Simulation summary

Calculations on the band of the Si-O stretch of OH bonded to Si (mixed with the bend of OH bonded to Si; motion of the slab's own bonds; the higher in wavenumber of 2 such; 4 modes per cell) on SiO2(101) (α-cristobalite, 4.9 single silanols/nm²) (1.6 nm² cell) with PBEsol (remark: not checked against measurements) yield a surface-normal component of the infrared intensity per cell of 50 km/mol.